Relaxed structures from a DFT study of the reaction Ge-Se + H2 → Ge-H + H-Se of one molecule with one Ge-Se bond in amorphous GeSe2

They can include metastable forms, forms that only their symmetry keeps from distorting, and reference structures, such as a clean host or a free molecule. Many lattices were held, and may come from another functional. Learned potentials proposed many of the starting structures, and made any amorphous part.

A cell of the film with the gas or its products, at a minimum along the reaction's path (34 Ge, 2 H and 68 Se atoms), relaxed in r2SCAN+rVV10:
104
Lattice="14.4029 -0.4137 -0.1666 -0.4284 14.7986 0.2895 -0.1702 0.2859 14.8278" pbc="T T T"
Se 12.728 0.089 -0.139
Ge 5.48 6.798 0.239
Se 8.849 5.427 0.439
Se 5.33 4.41 0.519
Se 9.103 12.668 0.833
Se 9.647 1.899 0.984
Se 0.669 12.613 0.962
Se 5.703 11.318 1.116
Se 12.669 5.107 1.347
Ge 6.912 13.33 1.352
Ge 3.383 8.097 1.982
Se 13.474 8.925 2.1
Se 5.66 7.662 2.471
Se 0.874 1.248 2.561
Se 1.853 6.413 2.64
Ge 5.099 4.259 2.886
Ge 12.496 6.905 2.886
Se 2.573 10.034 3.021
Se 11.66 -0.228 3.102
Ge 4.469 11.449 3.134
Se 4.623 1.911 3.207
H 13.862 3.058 3.161
Se 3.402 13.541 3.231
Se 7.023 14.619 3.344
H 13.631 3.578 3.646
Se 7.19 4.67 3.945
Se 10.388 7.198 3.991
Ge 2.387 1.956 4.172
Ge 3.305 5.376 4.158
Ge 13.882 -0.17 4.284
Se -0.248 12.644 4.376
Se 13.798 6.423 4.837
Se 5.995 10.944 4.885
Ge 10.424 -0.026 5.064
Ge 1.893 13.231 5.096
Ge 6.735 13.167 5.213
Se 9.293 2.118 5.296
Se 11.319 3.435 5.284
Ge 6.401 1.689 5.379
Se 1.959 3.925 5.404
Se 4.371 6.768 5.74
Ge 11.887 7.41 5.849
Se 2.345 0.492 6.023
Ge 6.146 5.158 6.043
Se 12.044 9.781 6.003
Se 8.921 12.755 6.018
Se 1.538 9.911 6.68
Se 5.33 14.337 6.708
Se 12.145 0.3 6.838
Se 2.795 11.869 6.858
Se 5.431 3.15 7.077
Se 7.924 6.298 7.126
Ge 11.725 4.117 7.538
Ge 13.864 10.139 7.519
Se 13.937 3.367 7.965
Se 11.47 6.453 7.972
Se 5.075 8.953 8.134
Se 1.658 6.722 8.185
Se -0.193 12.855 8.259
Se 10.466 11.411 8.744
Ge 12.045 13.119 8.663
Ge 10.794 0.946 8.806
Se 8.632 0.03 8.911
Ge 6.727 7.362 8.868
Se 6.654 11.448 9.04
Se 10.245 3.21 9.154
Ge 3.611 7.523 9.338
Se 13.295 9.093 9.57
Ge 8.617 12.566 9.776
Se 2.411 0.226 10.006
Se 5.226 5.89 9.983
Ge 0.546 7.836 9.995
Se 8.541 8.261 10.114
Se 2.449 4.027 10.228
Ge 0.101 4.331 10.391
Se 11.928 14.62 10.505
Ge 7.281 10.121 10.937
Se 2.495 8.679 11.068
Se 13.678 5.906 11.164
Se 5.572 14.796 11.167
Ge 1.883 2.063 11.445
Se 14.064 2.264 11.88
Se 8.586 11.786 12.025
Ge 3.404 14.515 12.131
Se 9.542 0.457 12.338
Se 5.566 9.342 12.371
Se -0.372 13.516 12.364
Se 7.167 3.354 12.493
Ge 7.225 0.97 12.654
Se 10.953 4.318 12.849
Se 3.336 12.256 12.887
Se 3.159 1.426 13.344
Se 6.959 7.635 13.433
Se 11.26 8.078 13.431
Se 0.42 9.81 13.492
Ge 1.084 12.116 13.615
Ge 8.969 3.68 14.014
Se 11.373 11.331 14.341
Ge 12.98 13.057 14.338
Se 3.266 8.151 14.446
Ge 10.956 6.014 14.512
Ge 10.18 0.256 14.61
Ge 12.805 9.463 14.62
Se 6.121 0.599 14.709

A cell of the film with the gas or its products, at a minimum along the reaction's path (34 Ge, 2 H and 68 Se atoms), relaxed in r2SCAN+rVV10:
104
Lattice="14.4029 -0.4137 -0.1666 -0.4284 14.7986 0.2895 -0.1702 0.2859 14.8278" pbc="T T T"
Se 12.708 0.033 -0.075
Ge 5.505 6.87 0.248
Se 5.371 4.479 0.533
Se 8.902 5.404 0.526
Se 9.027 12.658 0.769
Se 0.668 12.654 0.886
Se 9.643 1.86 1.044
Se 5.646 11.395 1.089
Ge 6.889 13.385 1.371
Se 12.738 5.049 1.5
Se 1.396 1.897 1.902
Ge 3.374 8.173 1.954
Se 13.568 8.877 2.134
H 0.16 2.542 2.382
Se 5.64 7.732 2.49
Se 1.844 6.503 2.622
Ge 5.136 4.344 2.896
Ge 12.543 6.902 2.966
Se 2.527 10.105 2.978
Ge 4.418 11.509 3.096
Se 3.372 13.628 3.182
Se 4.748 1.975 3.268
Se 10.87 14.097 3.406
Se 7.063 14.629 3.406
H 14.147 0.516 3.833
Ge 2.459 2.114 4.01
Se 7.198 4.76 3.993
Se 10.421 7.245 4.014
Ge 3.299 5.465 4.123
Se -0.267 12.526 4.277
Ge 12.922 14.1 4.605
Se 13.819 6.477 4.936
Se 5.911 11.007 4.87
Ge 1.855 13.314 5.013
Ge 10.27 -0.075 5.151
Se 1.814 4.002 5.229
Ge 6.585 13.232 5.288
Se 9.356 2.181 5.352
Se 11.357 3.493 5.355
Ge 6.389 1.746 5.487
Se 2.061 0.618 5.794
Se 4.321 6.831 5.753
Ge 11.889 7.483 5.898
Ge 6.108 5.234 6.074
Se 12.02 9.851 6.073
Se 8.676 12.847 6.32
Se 12.329 0.098 6.462
Se 1.53 9.975 6.643
Se 5.107 14.415 6.705
Se 2.757 11.961 6.781
Se 5.295 3.246 7.072
Se 7.902 6.348 7.144
Ge 13.876 10.179 7.553
Ge 11.639 4.2 7.651
Se 13.868 3.444 8
Se 11.409 6.559 8.002
Se 1.658 6.779 8.206
Se 5.089 9.006 8.16
Se -0.138 12.874 8.302
Ge 10.767 1.121 8.528
Ge 12.099 13.217 8.662
Se 10.482 11.542 8.776
Ge 6.734 7.413 8.905
Se 6.696 11.524 9.082
Se 8.609 0.185 9.155
Se 10.194 3.356 9.29
Ge 3.617 7.573 9.354
Se 13.335 9.155 9.618
Ge 8.632 12.709 9.829
Se 12.427 0.042 10.04
Se 2.396 0.271 10.024
Se 5.226 5.938 10.007
Ge 0.552 7.865 10.035
Se 8.563 8.302 10.131
Se 2.423 4.072 10.259
Ge 0.071 4.362 10.418
Ge 7.341 10.188 10.954
Se 2.507 8.714 11.094
Se 13.672 5.947 11.203
Se 5.578 14.812 11.195
Ge 1.867 2.099 11.464
Se 14.051 2.291 11.915
Se 8.636 11.835 12.056
Ge 3.398 14.546 12.14
Se 9.581 0.505 12.333
Se -0.491 13.45 12.293
Se 5.615 9.397 12.383
Se 7.208 3.381 12.545
Ge 7.254 0.99 12.662
Se 3.295 12.271 12.836
Se 11.02 4.254 12.965
Se 3.141 1.447 13.36
Se 6.99 7.696 13.451
Se 0.419 9.797 13.512
Ge 1.038 12.127 13.54
Se 11.299 7.998 13.551
Ge 8.997 3.668 14.086
Ge 12.94 13.031 14.303
Se 3.292 8.209 14.428
Se 11.361 11.278 14.436
Ge 10.161 0.252 14.603
Ge 11.023 5.932 14.641
Se 6.135 0.667 14.73
Ge 12.832 9.437 14.673

A cell of the film after the reaction (34 Ge, 2 H and 68 Se atoms), relaxed in r2SCAN+rVV10:
104
Lattice="14.4029 -0.4137 -0.1666 -0.4284 14.7986 0.2895 -0.1702 0.2859 14.8278" pbc="T T T"
Se 12.699 0.034 -0.063
Ge 5.514 6.89 0.246
Se 5.375 4.5 0.526
Se 8.915 5.415 0.529
Se 9.008 12.662 0.742
Se 0.655 12.682 0.885
Se 9.641 1.862 1.048
Se 5.633 11.412 1.076
H 1.915 0.922 1.434
Ge 6.88 13.399 1.362
Se 12.737 5.042 1.524
Se 1.227 2.125 1.946
Ge 3.377 8.191 1.949
Se 13.563 8.88 2.14
Se 5.643 7.753 2.489
Se 1.848 6.52 2.613
Ge 5.14 4.362 2.889
Ge 12.539 6.905 2.976
Se 2.516 10.119 2.972
Ge 4.406 11.523 3.082
Se 3.369 13.646 3.186
Se 4.751 1.992 3.262
Se 10.834 14.028 3.4
Se 7.065 14.64 3.4
H 14.107 0.498 3.703
Ge 2.45 2.134 3.972
Se 7.201 4.782 3.985
Se 10.423 7.262 4.028
Ge 3.302 5.482 4.115
Se -0.274 12.507 4.272
Ge 12.911 14.096 4.557
Se 13.82 6.486 4.944
Se 5.898 11.026 4.857
Ge 1.838 13.316 5.003
Ge 10.268 -0.082 5.143
Se 1.804 4.016 5.199
Se 9.363 2.183 5.333
Se 11.353 3.51 5.348
Ge 6.567 13.25 5.285
Ge 6.38 1.764 5.471
Se 2.014 0.636 5.745
Se 4.316 6.848 5.748
Ge 11.895 7.502 5.908
Ge 6.108 5.254 6.064
Se 12.032 9.87 6.08
Se 8.648 12.864 6.337
Se 12.345 0.105 6.421
Se 1.546 9.994 6.667
Se 5.084 14.438 6.692
Se 2.759 11.991 6.781
Se 5.294 3.268 7.06
Se 7.902 6.366 7.135
Ge 11.629 4.219 7.645
Ge 13.885 10.201 7.563
Se 13.86 3.465 7.992
Se 11.407 6.576 8.008
Se 1.653 6.799 8.205
Se 5.085 9.019 8.155
Se -0.132 12.897 8.308
Ge 10.755 1.144 8.495
Ge 12.1 13.245 8.643
Se 10.482 11.57 8.762
Ge 6.731 7.427 8.896
Se 6.692 11.543 9.076
Se 8.602 0.208 9.152
Se 10.179 3.374 9.278
Ge 3.617 7.585 9.352
Se 13.338 9.174 9.624
Ge 8.629 12.732 9.82
Se 12.423 0.076 10.014
Se 2.392 0.286 10.025
Se 5.226 5.95 10
Ge 0.555 7.884 10.039
Se 8.564 8.319 10.114
Se 2.416 4.089 10.249
Ge 0.063 4.381 10.41
Se 6.002 0.041 10.901
Ge 7.343 10.203 10.944
Se 2.512 8.727 11.095
Se 13.673 5.965 11.203
Ge 1.86 2.119 11.457
Se 14.044 2.31 11.909
Se 8.64 11.851 12.043
Ge 3.397 14.571 12.141
Se 9.58 0.526 12.326
Se -0.5 13.464 12.286
Se 5.623 9.41 12.378
Se 7.215 3.403 12.548
Ge 7.254 1.012 12.658
Se 3.292 12.296 12.838
Se 11.031 4.253 12.973
Se 3.143 1.482 13.355
Se 6.999 7.713 13.449
Se 11.322 7.988 13.549
Se 0.43 9.821 13.528
Ge 1.034 12.154 13.537
Ge 9.004 3.676 14.093
Ge 12.923 13.04 14.294
Se 3.302 8.232 14.423
Se 11.358 11.276 14.438
Ge 10.154 0.259 14.597
Se 6.135 0.689 14.726
Ge 11.04 5.929 14.651
Ge 12.835 9.44 14.678

A cell of the film with the gas or its products, at a minimum along the reaction's path (34 Ge, 2 H and 68 Se atoms), relaxed in r2SCAN+rVV10:
104
Lattice="14.85 -0.4396 0.6758 -0.4417 14.331 0.0771 0.707 0.0677 14.2996" pbc="T T T"
Se 2.846 4.074 0.905
Se 6.686 3.364 0.992
Se 13.383 6.125 0.959
Se 0.289 9.74 1.013
Ge 4.421 2.23 1.385
H 3.427 10.11 1.421
Ge 12.95 8.396 1.496
Se 10.272 3.37 1.566
H 3.058 10.741 1.585
Se 8.458 9.766 2.178
Ge 12.182 4.607 2.36
Se 3.508 13.363 2.419
Ge 13.054 1.173 2.648
Se 6.247 6.915 2.668
Ge 8.71 7.309 2.836
Ge 5.565 11.865 2.753
Se 14.05 3.29 2.959
Ge 6.233 4.603 2.977
Se 3.047 8.083 3.2
Ge 0.81 8.886 3.165
Se 10.776 0.896 3.328
Se 11.708 8.97 3.435
Se 1.46 1.635 3.586
Se 14.588 -0.32 3.758
Se 4 4.166 3.777
Se 6.631 13.91 3.77
Se 10.539 12.933 4.114
Se 11.087 5.232 4.388
Se 7.835 3.666 4.455
Se 14.576 6.499 4.671
Se 0.585 10.695 4.685
Ge 12.341 7.175 4.835
Ge 8.427 13.231 5.155
Se 4.203 11.657 5.27
Se 8.075 7.556 5.534
Se 2.992 7.768 5.514
Ge 0.988 2.091 5.915
Ge 2.495 10.067 5.954
Ge 4.326 3.621 6.058
Se 8.187 11.077 6.089
Ge 7.618 5.26 6.165
Se 9.29 0.612 6.711
Se 5.193 1.579 6.69
Se 13.514 2.185 6.742
Se 1.715 0.001 6.812
Se 2.068 4.013 6.802
Ge 5.987 11.262 6.883
Se 11.879 8.037 6.993
Se 5.512 5.363 7.232
Ge 9.66 7.328 7.349
Se 5.475 9.059 7.503
Se 9.383 4.995 7.731
Se 2.074 10.889 8.13
Se 0.392 7.324 8.245
Se 5.573 13.111 8.28
Se 12.519 13.079 8.266
Ge 8.034 -0.027 8.621
Ge 13.15 1.031 8.775
Ge 5.14 2.631 8.983
Ge 1.526 0.383 9.128
Se 9.096 8.664 9.236
Ge 0.376 9.545 9.156
Se 11.176 1.89 9.748
Se 3.871 6.959 9.691
Se 7.336 1.861 9.832
Ge 5.66 8.536 9.81
Se 12.938 9.842 9.799
Se 3.725 0.46 10.121
Se 0.449 6.069 10.231
Se 7.577 7.186 10.246
Ge 13.149 12.142 10.316
Se 8.693 12.888 10.291
Se 14.837 1.638 10.366
Se 0.515 12.801 10.457
Se 5.596 10.708 10.673
Ge 10.683 0.04 11.191
Ge 2.159 7.435 11.213
Se 11.916 7.122 11.347
Se 1.142 9.536 11.399
Se 2.374 3.581 11.587
Se 5.861 4.619 11.912
Se 9.078 4.281 11.982
Se 11.944 12.993 12.156
Ge 3.25 1.505 12.266
Se 9.404 9.889 12.486
Ge 11.047 5.315 12.623
Se 12.858 3.771 12.683
Ge 3.823 4.854 13.023
Ge 5.435 10.718 13.035
Se 3.324 11.782 13.083
Se 5.441 1.125 13.247
Ge 11.146 8.443 13.16
Se 9.919 0.908 13.288
Se 2.799 6.978 13.411
Ge 7.541 5.483 13.534
Se 2.037 0.367 13.957
Ge 11.851 2.121 14.049
Se 6.015 8.666 14.09
Se 12.762 9.886 14.124
Se 7.079 12.126 14.094
Ge 8.056 9.924 14.445
Ge 3.71 13.642 14.465
Se 13.669 0.694 14.621
Se 10.534 6.654 14.599

A cell of the film with the gas or its products, at a minimum along the reaction's path (34 Ge, 2 H and 68 Se atoms), relaxed in r2SCAN+rVV10:
104
Lattice="14.85 -0.4396 0.6758 -0.4417 14.331 0.0771 0.707 0.0677 14.2996" pbc="T T T"
Se 12.557 0.242 0.723
Se 2.867 4.01 0.901
Se 6.666 3.337 0.987
Se 13.359 6.041 0.957
Se 0.295 9.687 1.076
H 3.506 9.931 1.19
Ge 4.427 2.162 1.42
H 3.075 10.52 1.361
Ge 12.97 8.3 1.561
Se 10.21 3.273 1.692
Se 8.485 9.709 2.147
Ge 12.194 4.461 2.352
Se 3.015 13.122 2.362
Se 6.331 6.927 2.639
Se 14.166 3.208 2.701
Ge 8.795 7.267 2.814
Ge 13.221 1.059 2.871
Ge 5.248 12.009 2.914
Se 0.173 0.13 3.047
Ge 6.256 4.622 2.957
Se 9.915 -0.233 3.128
Ge 0.836 8.85 3.226
Se 3.137 8.244 3.277
Se 11.753 8.821 3.531
Se 1.707 1.806 3.63
Se 6.256 -0.069 3.746
Se 4.025 4.261 3.798
Se 7.851 3.672 4.436
Se 11.536 0.805 4.531
Se 11.227 5.047 4.454
Se 14.703 6.369 4.616
Ge 12.463 7.003 4.87
Se 0.434 10.535 4.854
Ge 7.858 13.831 4.918
Se 3.952 11.767 5.346
Se 7.949 11.522 5.54
Se 8.292 7.518 5.554
Se 3.055 7.762 5.562
Ge 1.117 2.169 5.941
Ge 4.373 3.744 6.082
Ge 2.421 10.006 6.052
Ge 7.7 5.252 6.169
Se 9.031 0.872 6.666
Se 5.17 1.68 6.732
Ge 5.939 11.421 6.743
Se 1.749 0.037 6.811
Se 13.632 2.283 6.751
Se 2.13 4.099 6.88
Se 12.075 7.812 7.063
Se 5.615 5.432 7.271
Se 5.819 9.157 7.343
Ge 9.825 7.199 7.394
Se 9.443 4.876 7.735
Se 2.074 10.8 8.241
Se 12.552 13.129 8.238
Se 0.324 7.277 8.291
Se 5.507 13.169 8.25
Ge 7.935 0.064 8.626
Ge 13.191 1.081 8.756
Ge 5.089 2.715 9.026
Ge 1.537 0.4 9.122
Ge 0.314 9.493 9.225
Se 9.262 8.527 9.283
Se 3.869 7.161 9.559
Se 11.208 1.963 9.7
Ge 5.729 8.66 9.669
Se 12.896 9.865 9.837
Se 7.25 1.874 9.94
Se 3.745 0.501 10.077
Se 7.552 7.182 10.15
Se 0.573 5.988 10.24
Se 8.739 12.957 10.163
Ge 13.153 12.177 10.298
Se 14.856 1.66 10.373
Se 0.514 12.818 10.444
Se 5.794 10.795 10.601
Ge 10.681 0.11 11.143
Ge 2.219 7.443 11.206
Se 12.08 7.004 11.454
Se 1.01 9.441 11.483
Se 2.396 3.58 11.601
Se 9.145 4.272 11.927
Se 5.883 4.587 11.88
Se 11.919 13.042 12.118
Ge 3.235 1.477 12.241
Se 9.483 9.807 12.469
Ge 11.136 5.194 12.684
Se 12.901 3.577 12.86
Se 3.34 11.698 12.918
Ge 3.875 4.823 13.03
Ge 5.494 10.694 12.952
Ge 11.193 8.346 13.2
Se 9.854 0.885 13.258
Se 5.373 1.023 13.32
Se 2.886 6.969 13.394
Ge 7.59 5.447 13.49
Se 1.9 0.293 13.779
Se 6.08 8.612 13.963
Se 7.092 12.078 14.068
Ge 11.758 1.996 14.222
Se 12.749 9.811 14.225
Ge 8.09 9.887 14.408
Ge 3.524 13.529 14.385
Se 10.54 6.551 14.618

A cell of the film after the reaction (34 Ge, 2 H and 68 Se atoms), relaxed in r2SCAN+rVV10:
104
Lattice="14.85 -0.4396 0.6758 -0.4417 14.331 0.0771 0.707 0.0677 14.2996" pbc="T T T"
Se 2.797 4.133 0.86
Se 13.307 6.127 0.945
Se 6.58 3.322 0.961
Se 0.148 9.838 0.965
Ge 4.297 2.247 1.34
Ge 12.853 8.394 1.49
Se 10.201 3.294 1.65
Se 8.544 9.737 1.994
H 4.171 12.051 1.997
Ge 12.146 4.557 2.331
H 5.62 10.834 2.377
Se 3.373 13.254 2.357
Se 6.229 6.935 2.581
Ge 13.04 1.133 2.689
Se 14.067 3.258 2.769
Ge 8.695 7.26 2.821
Ge 6.166 4.625 2.916
Se 3.031 8.404 2.927
Ge 0.762 9.039 3.107
Se 11.642 8.951 3.461
Se 1.481 1.659 3.563
Se 7.122 13.044 3.569
Se 14.665 -0.344 3.69
Se 3.937 4.213 3.728
Ge 6.539 10.598 3.666
Se 10.939 0.978 3.8
Se 7.788 3.72 4.38
Se 11.148 5.177 4.406
Se 14.632 6.6 4.64
Se 0.6 10.807 4.677
Ge 12.359 7.157 4.824
Se 10.93 13.145 4.826
Se 3.19 7.948 5.226
Se 4.329 11.73 5.25
Ge 8.599 13.102 5.384
Se 8.064 7.611 5.514
Ge 0.963 2.077 5.895
Ge 2.57 10.178 5.871
Ge 4.266 3.649 6.008
Ge 7.561 5.307 6.097
Se 8.904 0.756 6.662
Se 5.127 1.609 6.655
Se 13.485 2.165 6.687
Se 8.34 11.162 6.713
Se 2.012 4.025 6.761
Se 1.227 14.309 6.859
Se 11.884 7.938 7.01
Ge 5.98 11.292 7.007
Se 5.439 5.426 7.131
Ge 9.641 7.278 7.327
Se 5.428 9.047 7.465
Se 9.31 4.944 7.656
Se 0.337 7.326 8.142
Se 2.059 10.88 8.079
Se 12.436 13.073 8.234
Se 5.426 13.108 8.405
Ge 7.879 0.007 8.651
Ge 13.08 1.03 8.725
Ge 5.041 2.665 8.946
Ge 1.449 0.368 9.093
Ge 0.321 9.547 9.062
Se 9.063 8.564 9.25
Se 3.781 6.857 9.604
Se 11.141 1.927 9.733
Ge 5.562 8.439 9.759
Se 12.873 9.839 9.768
Se 7.209 1.893 9.871
Se 3.644 0.49 10.085
Se 0.369 6.044 10.112
Se 7.496 7.109 10.216
Se 8.67 12.919 10.204
Se 14.766 1.625 10.323
Ge 13.075 12.144 10.292
Se 0.446 12.789 10.425
Se 5.32 10.588 10.629
Ge 2.079 7.404 11.114
Ge 10.617 0.071 11.157
Se 11.929 7.029 11.344
Se 1.072 9.507 11.309
Se 2.282 3.614 11.553
Se 9.043 4.251 11.916
Se 5.792 4.591 11.854
Se 11.851 12.988 12.129
Ge 3.145 1.53 12.216
Se 9.376 9.822 12.358
Ge 11.018 5.24 12.62
Se 12.812 3.678 12.778
Ge 3.76 4.881 12.964
Ge 5.371 10.706 12.991
Ge 11.085 8.374 13.1
Se 3.221 11.706 13.145
Se 5.322 1.113 13.22
Se 9.803 0.908 13.253
Se 2.739 7.007 13.322
Ge 7.492 5.442 13.465
Se 1.899 0.409 13.9
Se 7.058 12.132 13.858
Ge 11.729 2.046 14.115
Se 5.987 8.681 14.068
Se 12.655 9.845 14.096
Ge 8.01 9.974 14.301
Ge 3.538 13.656 14.401
Se 10.451 6.607 14.559
Se 13.41 0.482 14.737

A cell of the film with the gas or its products, at a minimum along the reaction's path (34 Ge, 2 H and 68 Se atoms), relaxed in r2SCAN+rVV10:
104
Lattice="14.4029 -0.4137 -0.1666 -0.4284 14.7986 0.2895 -0.1702 0.2859 14.8278" pbc="T T T"
Ge 5.51 6.913 0.242
Se 5.365 4.529 0.516
Se 8.985 5.478 0.47
Se 9.142 12.708 0.816
Se 0.695 12.632 0.947
Se 9.704 1.921 1.021
Se 5.752 11.389 1.155
Se 12.873 5.141 1.339
Ge 6.97 13.399 1.371
Ge 3.42 8.218 1.981
Se 13.547 9.038 2.036
Se 5.697 7.79 2.467
Se 0.824 1.434 2.583
Se 1.911 6.495 2.579
Ge 12.674 6.977 2.827
Ge 5.122 4.374 2.882
Se 2.598 10.137 3.043
Se 7.524 -0.098 3.065
Se 4.667 2.029 3.216
Ge 4.503 11.541 3.16
Se 3.473 13.648 3.27
Se 11.318 14.402 3.372
Se 7.212 4.818 3.913
Se 10.555 7.221 3.918
Ge 3.326 5.485 4.146
Ge 2.41 2.058 4.159
Ge 13.933 -0.124 4.286
Se -0.147 12.71 4.377
Se 14.002 6.588 4.769
Se 5.995 11.055 4.942
Ge 10.526 -0.065 5.03
Se 9.581 2.161 5.146
Se 11.763 3.205 5.133
Ge 1.966 13.327 5.131
Ge 6.757 13.279 5.238
Ge 6.521 1.854 5.362
Se 1.957 4.035 5.369
H 9.646 5.064 5.471
Se 4.366 6.903 5.718
Ge 12.044 7.465 5.78
Se 2.383 0.607 6.023
Ge 6.19 5.35 6.016
Se 12.106 9.835 6.006
H 9.29 4.793 6.072
Se 8.929 12.805 6.054
Se 5.395 14.519 6.714
Se 12.227 0.257 6.825
Se 1.639 10.004 6.766
Se 2.835 12 6.939
Se 5.544 3.324 7.064
Se 7.873 6.645 7.098
Ge 11.972 4.058 7.379
Ge 13.912 10.18 7.541
Se 11.634 6.384 7.84
Se 14.122 3.284 7.984
Se 1.634 6.799 8.177
Se 4.974 9.153 8.177
Se -0.157 12.88 8.314
Ge 12.066 13.125 8.692
Ge 10.862 0.98 8.753
Se 10.459 11.44 8.799
Se 8.679 0.132 8.902
Se 10.368 3.272 8.944
Ge 6.661 7.589 8.869
Se 6.629 11.591 9.067
Ge 3.571 7.629 9.33
Se 13.258 9.099 9.551
Ge 8.624 12.667 9.781
Se 5.228 6.034 9.945
Se 2.475 0.303 10.016
Ge 0.519 7.864 10.008
Se 8.508 8.419 10.117
Se 12.395 -0.127 10.21
Se 2.525 4.112 10.335
Ge 0.166 4.35 10.409
Se 6.054 0.111 10.883
Ge 7.264 10.27 10.968
Se 13.638 5.903 11.124
Se 2.451 8.701 11.107
Ge 1.944 2.115 11.486
Se 14.115 2.288 11.898
Se 8.547 11.949 12.053
Ge 3.469 14.578 12.138
Se 9.597 0.545 12.347
Se -0.301 13.603 12.35
Se 5.566 9.449 12.403
Se 7.241 3.437 12.547
Ge 7.279 1.052 12.674
Se 11.056 4.287 12.894
Se 3.401 12.317 12.887
Se 3.21 1.458 13.38
Se 6.975 7.745 13.422
Se 11.36 8.056 13.414
Se 0.454 9.882 13.423
Ge 1.138 12.176 13.591
Ge 9.054 3.721 14.061
Se 11.407 11.372 14.249
Ge 13.021 13.096 14.307
Se 3.293 8.265 14.448
Ge 11.093 6.002 14.538
Ge 10.232 0.298 14.615
Ge 12.853 9.522 14.564
Se 12.609 0.407 14.684
Se 6.173 0.662 14.724

A cell of the film after the reaction (34 Ge, 2 H and 68 Se atoms), relaxed in r2SCAN+rVV10:
104
Lattice="14.4029 -0.4137 -0.1666 -0.4284 14.7986 0.2895 -0.1702 0.2859 14.8278" pbc="T T T"
Se 12.783 0.059 -0.11
Ge 5.543 6.858 0.301
Se 8.935 5.388 0.395
Se 5.387 4.473 0.563
Se 9.157 12.677 0.881
Se 9.698 1.903 0.968
Se 0.735 12.603 0.975
Se 5.76 11.37 1.143
Se 12.72 5.026 1.419
Ge 6.976 13.377 1.385
Se 13.739 8.825 2.044
Ge 3.433 8.17 2.052
Se 5.711 7.71 2.542
Se 0.73 1.446 2.64
Ge 12.419 6.982 2.72
Se 10.222 7.862 2.677
Se 1.862 6.583 2.828
Ge 5.112 4.323 2.924
Se 11.676 -0.173 3.131
Se 7.48 -0.106 3.077
H 9.589 6.601 3.119
Se 2.643 10.131 3.061
Se 4.574 1.986 3.206
Ge 4.534 11.532 3.157
Se 3.47 13.628 3.261
Se 7.218 4.671 3.998
Ge 2.346 2.05 4.19
Ge 3.346 5.452 4.23
Ge 13.877 -0.147 4.327
Se -0.194 12.703 4.33
Se 13.286 6.359 4.857
Se 6.058 11.012 4.903
Ge 10.475 0.042 5.108
Ge 1.932 13.298 5.094
Ge 6.771 13.242 5.244
Se 11.233 3.66 5.334
Ge 6.382 1.729 5.384
Se 9.349 2.169 5.412
Se 1.91 4.024 5.412
H 10.28 7.362 5.553
Se 4.458 6.801 5.82
Se 2.348 0.558 6.026
Ge 6.199 5.162 6.113
Se 12.074 9.843 6.09
Se 8.954 12.835 6.062
Ge 11.671 7.51 6.169
Se 1.575 9.952 6.652
Se 5.344 14.375 6.742
Se 2.838 11.904 6.838
Se 12.21 0.351 6.855
Se 5.415 3.169 7.109
Se 7.996 6.247 7.23
Ge 11.783 4.193 7.632
Ge 13.933 10.161 7.556
Se 13.973 3.348 8.011
Se 1.729 6.758 8.23
Se 5.18 8.95 8.197
Se -0.136 12.891 8.233
Se 11.784 6.49 8.297
Ge 12.118 13.168 8.684
Ge 10.841 0.984 8.824
Se 10.527 11.471 8.761
Se 8.681 0.059 8.964
Ge 6.807 7.35 8.956
Se 6.743 11.454 9.088
Se 10.287 3.241 9.208
Ge 3.692 7.528 9.386
Se 13.414 9.163 9.646
Ge 8.688 12.602 9.828
Se 2.451 0.189 10.03
Se 5.288 5.89 10.06
Ge 0.644 7.864 10.057
Se 12.429 -0.125 10.229
Se 2.524 3.989 10.206
Se 8.624 8.261 10.19
Ge 0.187 4.335 10.418
Ge 7.37 10.138 10.989
Se 2.598 8.713 11.11
Se 5.631 14.774 11.167
Se 13.846 5.909 11.267
Ge 1.948 2.046 11.451
Se 14.147 2.273 11.914
Se 8.671 11.809 12.072
Ge 3.47 14.505 12.141
Se 9.608 0.442 12.354
Se 5.645 9.378 12.423
Se -0.347 13.508 12.388
Se 7.226 3.335 12.457
Ge 7.287 0.957 12.645
Se 11.044 4.257 12.828
Se 3.399 12.254 12.903
Se 3.231 1.421 13.348
Se 11.449 7.971 13.414
Se 7.028 7.671 13.494
Se 0.498 9.829 13.455
Ge 1.148 12.132 13.619
Ge 9.034 3.652 13.966
Se 11.432 11.271 14.417
Ge 13.024 13.021 14.373
Ge 11.064 5.924 14.52
Se 3.323 8.2 14.518
Ge 10.238 0.248 14.628
Ge 12.912 9.432 14.611
Se 6.187 0.622 14.709
